DFT-LDA gives trigonal scandium indium aluminum nitride Sc3InAl2N6 (P-3m1) a harmonic mean of the directional hole effective masses of 0.651 mₑ.
HSE06 hybrid DFT predicts that CdCoS2 (P-4m2) (remark: not the ground state) has a harmonic mean of the directional hole effective masses of 0.834 mₑ and a maximum spin magnetic moment on a single atom of 2.672 μ_B.
DFT (PBEsol) gives CsBeCl3 (C2/m) (remark: doubtful) a harmonic mean of the directional hole effective masses of 4.167 mₑ.
r2SCAN+D3(BJ) gives monoclinic magnesium cadmium zinc telluride MgCdZnTe3 (Cm) a harmonic mean of the directional hole effective masses of 0.334 mₑ.
MS2 predicts that tetragonal ordered KCsS0.5Se0.5 (P4mm) (remark: doubtful) has a harmonic mean of the directional hole effective masses of 2.196 mₑ.
LDA+U gives trigonal barium hafnium tin oxide Ba3HfSn2O9 (P-3m1) (remark: doubtful) a harmonic mean of the directional hole effective masses of 1.088 mₑ.
HSE06 hybrid DFT gives tetragonal Ba2 F2 Se1 (I4/mmm) (remark: doubtful) a harmonic mean of the directional hole effective masses of 1.060 mₑ.
r2SCAN meta-GGA predicts that monoclinic Pb1 Se1 Sn2 Te2 (C2) (remark: doubtful) has a harmonic mean of the directional hole effective masses of 0.082 mₑ.
r2SCAN meta-GGA gives tetragonal sodium silver gallium telluride NaAgGa2Te4 (I-4) a harmonic mean of the directional hole effective masses of 0.305 mₑ and a highest Γ-point phonon frequency of the simulation cell of 205.6 cm⁻¹.
r2SCAN+D3(BJ)-ATM predicts that monoclinic Al4 Ge1 O8 (C2/m) has a harmonic mean of the directional hole effective masses of 4.474 mₑ.
r2SCAN meta-GGA gives tetragonal Cu1 Ga3 P2 S2 (P-4m2) a harmonic mean of the directional hole effective masses of 0.435 mₑ.
DFT (PBEsol) gives rhombohedral cesium chloride CsCl3 (R-3m) a harmonic mean of the directional hole effective masses of 3.935 mₑ, a Hill-averaged shear modulus GH of 5.73 GPa, a VRH-averaged elastic modulus E of 14.84 GPa, a C11 of 22.12 GPa and a C12 of 9.05 GPa.
DFT (PBEsol) predicts that rhombohedral sodium lithium rhodium chloride Na2LiRhCl6 (R3) (remark: doubtful) has a harmonic mean of the directional hole effective masses of 3.859 mₑ.
r2SCAN meta-GGA predicts that tetragonal strontium aluminum niobium oxide Sr2AlNbO6 (I4/m) (remark: doubtful) has a harmonic mean of the directional hole effective masses of 1.168 mₑ, a Hill-averaged shear modulus GH of 116.7 GPa, a VRH-averaged elastic modulus E of 289.3 GPa, a C11 of 347.3 GPa and a C12 of 89.98 GPa.
r2SCAN meta-GGA gives tetragonal rubidium beryllium arsenide RbBe4As3 (P4/mmm) a harmonic mean of the directional hole effective masses of 0.281 mₑ.
DFT (PBEsol) predicts that rhombohedral Bi1 Ca3 H3 P2 Zn3 (R3) has a harmonic mean of the directional hole effective masses of 0.333 mₑ, a Hill-averaged shear modulus GH of 36.55 GPa, a VRH-averaged elastic modulus E of 90.04 GPa, a C11 of 134.4 GPa and a C12 of 47.22 GPa.
HISS predicts that monoclinic copper zinc aluminum selenide CuZnAlSe3 (Cm) (remark: doubtful) has a harmonic mean of the directional hole effective masses of 0.750 mₑ.
DFT (PBEsol) predicts that monoclinic rubidium silver gold sulfide RbAg2AuS2 (C2/m) has a harmonic mean of the directional hole effective masses of 0.493 mₑ, a Hill-averaged shear modulus GH of 7.61 GPa, a VRH-averaged elastic modulus E of 19.22 GPa, a VRH Poisson's ratio of 0.262 and a polycrystalline longitudinal sound velocity of 2.042 km s⁻¹.
LMBJ predicts that cubic potassium mercury telluride K2HgTe (Fm-3m) has a harmonic mean of the directional hole effective masses of 0.673 mₑ.
r2SCAN meta-GGA predicts that monoclinic ordered Al0.25In0.25Ga0.5Sb0.75As0.25 (Cm) has a harmonic mean of the directional hole effective masses of 0.092 mₑ.
DFT (PBEsol) gives LiTaRuPb (F-43m) a harmonic mean of the directional hole effective masses of 0.607 mₑ, a Hill-averaged shear modulus GH of 61.97 GPa, a VRH-averaged elastic modulus E of 164.9 GPa, a C11 of 220.8 GPa and a C12 of 132.6 GPa.
r2SCAN meta-GGA predicts that orthorhombic As2 In3 P1 (Imm2) has a harmonic mean of the directional hole effective masses of 0.079 mₑ.
DFT (PBEsol) gives orthorhombic ordered Cs0.75Rb0.25Br (Cmmm) (remark: doubtful) a harmonic mean of the directional hole effective masses of 1.370 mₑ.
DFT (PBEsol) predicts that trigonal potassium cadmium bismuth chloride KCdBiCl6 (P312) (remark: doubtful) has a harmonic mean of the directional hole effective masses of 5.833 mₑ.